{"formula": "amorphous oxide of In and Zn in the atomic ratio 2:1", "case": "In atom (bonded to 4 O; to 5 O without the defect; 1.98 Å from the defect) at an O vacancy (charge 0; the missing O was bonded to 3 In; nearest metals In at 1.6 Å, In at 2.0 Å, In at 2.4 Å, Zn at 3.1 Å and In at 3.5 Å)", "xc": "r2SCAN", "remark": "not checked against measurements; a learned potential made the glass; with the core hole its sign may differ", "In 1s binding energy shift in the initial-state approximation, relative to the In mean in the pristine film [eV]": 0.42, "defect-induced initial-state shift in the In 1s binding energy of the same atom [eV]": 0.71}
{"formula": "amorphous oxide of In and Ga in the atomic ratio 2:1", "case": "In atom (bonded to 6 O; 3.84 Å from the defect) at interstitial H (charge +1; as a hydroxyl; nearest metals Ga at 2.2 Å, Ga at 2.5 Å, In at 2.7 Å, In at 2.8 Å and Ga at 2.8 Å)", "xc": "r2SCAN", "remark": "not checked against measurements; a learned potential made the glass; without the cell's charged background, about 0.2 eV higher per unit of positive charge; with the core hole its sign may differ", "In 1s binding energy shift in the initial-state approximation, relative to the In mean in the pristine film [eV]": -0.28, "defect-induced initial-state shift in the In 1s binding energy of the same atom [eV]": 0.04}